Task: estimate the PBEsol result for Nb3W3Ge2Si in P-62m.
Answer: electronic density of states near the Fermi level (within about 0.2 eV) 0.376 states/eV per atom, VRH shear modulus G 115.5 GPa, modulus of elasticity (Hill average) 298.1 GPa, single-crystal elastic constant C11 390.4 GPa, single-crystal elastic constant C12 169.1 GPa and single-crystal elastic constant C13 173.5 GPa

Q: What does r²SCAN give for MgIn₂Se₂Te₂ in C2, no. 5?
A: The static εr is 9.7.